| Compound | Symmetry | Case | Theory | Remark | Anisotropic hf constant b(¹⁸¹Ta) (defined by A∥ = a + 2b) [MHz] |
|---|---|---|---|---|---|
| HfZrO4 | Pc | Ta on Hf's site, polar orthorhombic phase, Hf and Zr in alternate (001) planes, charge -2, spin 1/2, about C1 symmetry, nucleus: Ta with 6 O at 2.06 to 2.36 Å, part of the defect and with the most spin | DD-PBE0 on HSE06 geometries | transition-metal guests' couplings missed their lab check; this charge is never the stable one; the orbital term is left out, and may be large; the isotropic part lacks core polarization | 46.7 |
| ferroelectric orthorhombic hafnium(IV) oxide | - | Sr_Hf-Ta_Hf, charge 0, spin 1/2, about C1 symmetry, nucleus: Ta with 7 O at 1.85 to 2.27 Å, part of the defect, 3.71 Å from the atom with the most spin | DD-PBE0 on HSE06 geometries | transition-metal guests' couplings missed their lab check; this charge is never the stable one; the electron may be partly the host's own; the isotropic part lacks core polarization | 0.12 |